First-principles data

At the r²SCAN+rVV10 level, trigonal Br₆Cs₂LaLi (P-3m1, No. 164) shows a ΔHf of -2.1 eV per atom. At the PBE level, LuTaO4 (I41/a) shows a ΔHf of -3.2 eV per atom. At the PBE level, rhombohedral N₂TiV (R-3m, No. 166) shows a ΔHf of -1.3 eV per atom. At the r2SCAN level, tetragonal Sn₃Sr₅ (I4/mcm, No. 140) shows a ΔHf of -0.8 eV per atom. According to r2SCAN, tetragonal AgAuF₄ (I4/mcm, No. 140) has a ΔHf of -1.3 eV per atom. At the r2SCAN level, Th2HfPt3Sn3 (Imm2) shows a ΔHf of -1.1 eV per atom. According to r²SCAN+rVV10, triclinic F₃H₂Na (P-1, No. 2) has a ΔHf of -2.2 eV per atom. Experiment gives F3H2Na (phase not stated) a formation enthalpy of -295.2 kcal/mol (single crystal, 298 K). According to r2SCAN, tetragonal CrPd₃S₄ (P4₂/m, No. 84) has a ΔHf of -0.5 eV per atom. According to r²SCAN+D3, orthorhombic NNbO (Pmmn, No. 59) has a ΔHf of -1.9 eV per atom. According to r2SCAN, Cs2AgAsI6 (Fm-3m) has a ΔHf of -0.9 eV per atom. According to r2SCAN, trigonal Cu₅Na₂S₅ (P3m1, No. 156) has a ΔHf of -0.5 eV per atom. According to r²SCAN+rVV10, orthorhombic MnRb₂S₂ (Ibam, No. 72) has a ΔHf of -1.3 eV per atom. According to r2SCAN, Li3YCrN3 (R-3) has a ΔHf of -1.0 eV per atom. According to r2SCAN, hexagonal Mo₂NiP₂Ru (P-62m, No. 189) has a ΔHf of -0.6 eV per atom. At the r2SCAN level, orthorhombic CuGd₂Ni (Amm2, No. 38) shows a ΔHf of -0.2 eV per atom. According to r²SCAN+rVV10, Sr3Ge2O4Te3 (R3m) has a ΔHf of -2.0 eV per atom.